When CsLiAgF₆ in P-31c is calculated with PBEsol, the formation energy from the elements is -1.82 eV per atom.